First-principles data

Crystal & Case & Functional & Shortest In-Mo distance from the solute [Å] & Bader charge of the In solute [e] & Voronoi volume of the In solute [Å³] \\
\hline
In at the Σ11 (332)[1-10] symmetric tilt grain boundary in bcc Mo & lowest-energy site, one solute atom per 0.93 nm² & DFT (r2SCAN) & 2.78 & 0.00 & 18.7 \\